DFT results

## C14H12F4Br2N2 [P21/c]
r²SCAN+D3(BJ) results
remark: doubtful: the cell isn't fully relaxed
computed VBM–CBM gap: 3.75 eV

## Mn4Sr2Si3Ge [Amm2], 2 GPa
HSE06 hybrid DFT results
computed VBM–CBM gap: 0.00 eV

## GaZn2Zr [P6_3/mmc]
r²SCAN-L results
computed VBM–CBM gap: 0.00 eV

## Ga2TeSe, 2D sheet
HSEsol results
computed VBM–CBM gap: 2.06 eV

## GaPd2Ba [Pmmn]
HSE06 hybrid DFT results
computed VBM–CBM gap: 0.00 eV

## Cd4MgHgSe4Te2 [Pmm2]
r²SCAN0+SOC results
computed VBM–CBM gap: 1.85 eV

## TiScNa2Se4 [P2/m]
DFT (PBEsol) results
computed VBM–CBM gap: 0.00 eV

## monoclinic indium digermanate
DFT (PBEsol) results
computed VBM–CBM gap: 1.99 eV
expt.: band gap 4.43 eV

## AlTa2C [P6_3/mmc], 15 GPa
HSEsol results
computed VBM–CBM gap: 0.00 eV
expt.: AlTa2C (211 MAX phase, P63/mmc) at ambient pressure: band gap 0 eV (a metal, no gap)

## C4H12F4O2S2Sn2 [P-1], 6 GPa
HSE06+D3(BJ) results
computed VBM–CBM gap: 4.89 eV

## Cu10Pd4CoFe [C2/m], cell parameters taken from FeCoPd4Ni10
HSE06 hybrid DFT results
computed VBM–CBM gap: 0.00 eV

## C14H8S2 [P21/c], at 2 GPa
HSE06+D3 results
computed VBM–CBM gap: 3.18 eV

## CuPt7 [Fm-3m], 10 GPa
HSE06 hybrid DFT results
computed VBM–CBM gap: 0.00 eV

## PdIrCoY4 [P2/m]
HSE06 hybrid DFT results
computed VBM–CBM gap: 0.00 eV

## C8H7NS2 [P21]
HSE06+D3 results
computed VBM–CBM gap: 2.38 eV

## CaSr2BaTe4 [P2/m]
DFT (PBEsol) results
computed VBM–CBM gap: 1.44 eV